- zinc pyrophosphate in #14: r2SCAN+D3(BJ)-ATM hole mass (harmonic mean over directions) 1.875 m_e
- NiIr2Se4 in C2/m, -0.8% uniaxial strain along [001]: r2SCAN+rVV10 density of states within about 0.2 eV of the Fermi level 0.703 states/eV per atom
- Ru3AgCo3 in #160: DFT-r2SCAN (remark: doubtful) formation energy 0.29 eV/atom
- PtSn2V2S10 in #164: sX-LDA largest spin moment on one atom 1.664 μB